First-principles data

Q: What does a collision-limit estimate on r2SCAN-D4//PBE0-D3(BJ) give for the gas-phase reaction Ir(C5Me5)(C2H4)2 → Ir(C2H4)2 + C5Me5 (remark: not checked against measurements)?
A: The log10 of the upper-bound first-order rate constant (s⁻¹) in the high-pressure limit at 200 °C is -15.4, the log10 of the upper-bound first-order rate constant (s⁻¹) in the high-pressure limit at 300 °C is -9.1 and the log10 of the upper-bound first-order rate constant (s⁻¹) in the high-pressure limit at 400 °C is -4.6.